Within r²SCAN+rVV10, Bi2In2Se5 (space group P3m1, no. 156) is found to have an enthalpy of formation of -0.53 eV atom⁻¹. Within TASK, P2Se6Sr2 (space group P2_1/c, no. 14) is found to have a calculated smallest vertical gap minus fundamental gap at the TASK level of 0.00 eV. Within isotropic Eliashberg theory in r²SCAN, A15 GeMo3 is found to have a T_c from the isotropic Eliashberg equations using r2SCAN with any SOC correction applied of 1.4 K. AlGe7Zr4 (space group I-4m2, no. 119) was studied in DFT-r2SCAN, where its enthalpy of formation equals -0.64 eV atom⁻¹. wolframite indium orthotantalate (space group P2/c, no. 13) was studied in HSE06, of the electrons alone, at long wavelengths, where its Δn equals 0.075 and its RI equals 2.058. Ca2Ni2Cu (space group Immm) was studied in r²SCAN+rVV10, where its principal plasma energy ratio ħω_p,mid/ħω_p,max equals 0.91, its fraction of incident solar radiation absorbed by a flat surface equals 44 %, its visible light transmission (VLT) at 10 nm film thickness equals 31 %, its plasmonic figure of merit −ε′/ε″ at 633 nm equals 0.09, its R at 633 nm equals 51 % and its ΔR between polarizations at 633 nm equals 19 points. Within r²SCAN+rVV10, AgAlMg2Se4 (space group I-42m, no. 121) is found to have a r2SCAN-BTE κ_l ∥ a at room temperature of 2.66 W m-1 K-1, a κ_lat,b (300 K, BTE, r2SCAN) of 2.66 W m-1 K-1, a lattice thermal conductivity along the c axis at room temperature (BTE, r2SCAN) of 2.50 W m-1 K-1, a r2SCAN BTE mean free path Λ_50 at 50% thermal conductivity accumulation at room temperature of 66.9 nm, an isotropic average of the lattice thermal conductivity tensor at room temperature without isotopic disorder (phonon Boltzmann equation, r2SCAN meta-GGA) of 2.64 W m-1 K-1 and a four-phonon (4ph) share of scattering among the phonons responsible for heat transport at room temperature from the Peierls–Boltzmann equation in r2SCAN of 24.6 %. Within r²SCAN+DMFT at 600 K with a fixed double counting, paramagnetic, from the conductivity under 0.5 eV, HfMn3 (space group I4mm, no. 107) (double counting: fixed, bands: r2scan, kelvin: 600, wavelength: 5000) is found to have a ħω_p (DMFT, σ(ω) integrated from 0 to 0.5 eV) of 4.43 eV. Ag2BiCa5 (space group I4/mcm, no. 140) was studied in DFT-r2SCAN, where its rigidity modulus equals 17 GPa and its tensile modulus equals 43 GPa. NdPd3Se4 (space group Pm-3n, no. 223) was studied in DFT-r2SCAN, where its theoretical density equals 7.40 g/cc, its energy relative to the most stable decomposition products equals 7 meV atom⁻¹ and its DOS at the Fermi level equals 0.40 per eV per atom. Within r²SCAN+rVV10, Se7Sr3Th (space group Imm2, no. 44) is found to have a theoretical density of 5.48 g/cc, an energy relative to the most stable decomposition products of 30 meV atom⁻¹ and a cohesive energy of the solid of 4.67 eV atom⁻¹. Within r²SCANh, AlBi3O6 (space group Cmc2_1, no. 36) is found to have a calculated E_g of 3.80 eV. Within DFT-r2SCAN, the (001) surface of Mo4FeB3 (space group I4/mcm) is found to have an E_vac − E_F of 4.73 eV. Within evGW0, Mg3Se2Te (space group Cmc2_1, no. 36) is found to have a calculated E_g of 4.45 eV. Within DFT-r2SCAN, Li2Mg3Si2 (space group R3m) is found to have an enthalpy of formation of -0.24 eV atom⁻¹. Within r²SCAN+rVV10, Mg5NdSb4 (space group P-3m1, no. 164) (remark: 4f moments left out) is found to have a magnetization M of 0.00 μB per atom.